Computed values

Calculations on polar orthorhombic Hf0.5Zr0.5O2 (space group 29) with cation-site Sc at 12.5% and compensating O vacancies on 3.12% of the O sublattice ((111) film, 0% biaxial strain, Hf14Zr14Sc4O62 SQS cell, single domain, axis 1 = long axis, axis 3 ∥ P (fluorite reference)) with r²SCAN+rVV10 (remark: functionals disagree widely) yield a clamped-ion piezoelectric stress constant e33 of 0.51 C/m2 and an internal-strain contribution to the piezoelectric constant e33 of -0.58 C/m2.

Calculations on Cr on Hf's site in monoclinic HfO2 [P21/c] (net spin 2 μB at charge +2 and 1 μB at charge +1) with HISS (remark: the same atoms are lower as another defect; the host also self-traps holes; such values missed their lab check) yield a vertical photoionisation energy for hole release from charge state +2 of 1.96 eV.

Calculations on gaseous AlMe2(OPh) (name: dimethyl(phenoxo)aluminium) with binary-encounter-Bethe (BEB) theory on Hartree-Fock orbitals with an ωB97M-V threshold (remark: not checked against measurements) yield a maximum total electron-impact ionization cross section of 22.3 Å² and an electron energy E_max at peak ionization cross section of 74 eV.

With DD-PBE0 on r²SCAN+rVV10 geometries, we obtain for rutile TiO2 ((101) film strained 25% of the way to the lattice of RuO2, space group P21/c) (remark: not checked against measurements) a computed band gap Eg of 3.01 eV.

Calculations on the reaction Ru(tmm)(CO)3 → Ru(tmm)(CO)2* + CO* (Ru(tmm)(CO)3 = tricarbonyl(trimethylenemethane)ruthenium) at a full inhibitor layer of butanal (bound by butanal → C4H7O* + ½ H2; 5.9 per nm²), less one molecule per cell, on bare Mo(110) (1.54 nm² cell) with optB88-vdW//r²SCAN+rVV10 (remark: not checked against measurements; a spectator ligand has slipped on or left its metal; the inhibitors move aside, over an unknown barrier) yield an energy of the adsorbed products relative to the separated reactants of 0.05 eV.

With r²SCAN + spin-orbit coupling + Boltzmann transport with a constant relaxation time, we obtain for Lu4Ni13C4 [Cmmm, orthorhombic] (r2SCAN-optimized geometry with lattice parameters c < a < b) (remark: the same calculation in r2SCAN missed its lab check on Hall coefficients for a constant mean free path; a component's sign depends on the scattering that is assumed) a weak-field ordinary Hall coefficient at 295 K with the magnetic field along the a axis of 3.93 ×10⁻¹⁰ m³/C, a normal Hall coefficient at 295 K (low field along b, negative for n-type conduction) of 9.62 ×10⁻¹⁰ m³/C, an initial slope dρ_H/dB of the ordinary Hall resistivity at 295 K for B ∥ c (negative if electron-like) of 2.13 ×10⁻¹⁰ m³/C and a 295 K ordinary Hall coeff. (low field, avg. over directions, − for electrons, + for holes) of 5.22 ×10⁻¹⁰ m³/C.

With HSE06 on r²SCAN+rVV10 geometries, we obtain for rock salt AlN with Sc on 25% of the cation sites (stress-free, one quasi-random Al36Sc12N48 cell) (remark: the same calculation in r2SCAN+rVV10 missed its lab check) a total energy relative to the wurtzite structure of 125.5 meV per formula unit.

With rev-vdW-DF2, we obtain for CH3C bound to the (001) face of β-Mo2N terminated by both molybdenum and nitrogen (remark: this method missed its lab check) an E_f (vs. CH4(g), H2(g)) of 0.92 eV.

With r2SCAN, we obtain for the vacancy–hydrogen complex (Va_Si–H_i) in Si2N2O [Cmc21, orthorhombic] (charge state -3) an atoms-in-molecules (AIM) charge of one silicon atom 3.1 Å from the defect's center of 3.10 e, a q_Bader(Si) averaged over 2 atoms 3.2 Å from the defect center of 3.10 e, an atoms-in-molecules (AIM) charge of one nitrogen atom 3.3 Å from the defect's center of -2.31 e, an atoms-in-molecules (AIM) charge of one silicon atom 3.3 Å from the defect's center of 3.11 e, an atoms-in-molecules (AIM) charge of one oxygen atom 3.3 Å from the defect's center of -1.64 e and an atoms-in-molecules (AIM) charge of one nitrogen atom 3.4 Å from the defect's center of -2.31 e.

Calculations on Ge-for-P substitution in suspended monolayer black phosphorus with rev-vdW-DF2 (remark: not checked against measurements) yield a formation energy when neutral (from diamond-structure Ge and black P) of 0.74 eV and a formation energy when neutral (with P from the monolayer itself and the rest from the elements) of 0.84 eV.

With PBEsol, we obtain for the asymmetric Σ17 61.9° (1 -5 5)/(-7 -1 1) GB in fluorite-type CoSi2 with interstitial C (site at rank 35 of 107 in descending stability according to a machine-learned interatomic potential, solute atoms per area 0.99 nm⁻²) (remark: not checked against measurements; it moved off that site as it relaxed; may depend on the cell's size) a ΔE_seg relative to the lowest-energy bulk site in CoSi2 (negative values favor segregation) of -0.38 eV.

With r²SCAN+rVV10, we obtain for a Cl atom (bonded to Zr) of intact adsorbed ZrCl4 on β-Si3N4(0001) with 6.0 NH2 and 6.0 NH per nm² (coverage 0.67 per nm²) a r(Cl-Zr) of 2.36 Å and a perpendicular height above the outermost heavy atom of the adsorbate-free substrate of 4.7 Å.